Ge displaced from its lattice site in SiC was studied in VASP (LDA), where its displacement threshold energy equals 27.7 eV, its min. incident e⁻ energy for displacement equals 584 keV, its energy barrier to the displaced atom's return equals 0.586 eV and its pair relaxation volume equals 12.8 Å³.